Simulation summary

We ran transition-state theory on HSE06-D3(BJ)//r²SCAN+rVV10 on the reaction N-H* + Ru(EtCp)2 → N-Ru(EtCp)* + EtCpH (Ru(EtCp)2 = bis(ethylcyclopentadienyl)ruthenium) at a full inhibitor layer of phenol (bound by phenol → C6H5O* + H*; 1.7 per nm²), less one molecule per cell, on amorphous Si3N4 with 4.3 NH2 and 4.3 NH per nm² (1.16 nm² cell, gas at 10 Pa) (remark: not checked against measurements; its edge-sharing tetrahedra may be unusually reactive; one patch of a glass that a learned potential made; the slab has a lower form; with estimated vibrations) and found that its Arrhenius activation energy for desorption of the gaseous product at 250 °C is 1.19 eV and its log10 k in s⁻¹ for the product desorption step at 250 °C is 6.9.